Simulation summary

We ran r²SCAN+rVV10 on the band of the antisymmetric C-H stretch of CH3 bonded to Si (4 modes per cell) at the reacting site after the step O-H* + SiMe3(NEt2) → O-SiMe2(NEt2)* + CH4 on hydroxylated α-cristobalite SiO2(101) (single silanols, 4.9 OH/nm²) (cell area 1.6 nm²) (remark: such values missed their lab check in r2SCAN+rVV10; the product may have lower forms) and found that its harmonic wavenumber of the lowest mode in the band is 3094 cm^-1 and its highest harmonic frequency in the band is 3108 cm^-1.